Simulation summary

HSE06 on r2SCAN geometries predicts that an H atom (neighbours Ga at 1.61 Å (which has 4 O); nearest O at 2.49 and 2.54 Å) at an O vacancy holding two H (charge +2; as one H on metal and a hydroxyl; the missing O was bonded to 3 Ga; nearest metals Ga at 1.6 Å, Ga at 2.1 Å, Ga at 2.7 Å, Ga at 2.9 Å and In at 3.4 Å) in amorphous InGaZnO4 (cooled at 3 K/ps) (remark: such values missed their lab check, which had only other elements; a learned potential made the glass; includes a lasting rearrangement of the glass) has a NQCC C_Q for ²H of 0.058 MHz and an electric-field-gradient (EFG) asymmetry η of 0.23.